CaTaNO2 (I4/mcm) by r²SCAN+D3(BJ) -> V/N 12 A^3/atom
Mg9InSn2 (P4/mmm) by r2SCAN meta-GGA -> V/N 22 A^3/atom